Computed values

| Formula | Symmetry | Theory | Result |
|---|---|---|---|
| Ba3La2Al2O11 | I4mm, no. 107 | r²SCAN | energy of formation -3.0 eV/atom |
| Cr2VS4 | C2/m | r²SCAN | net moment 0.0 μB/atom |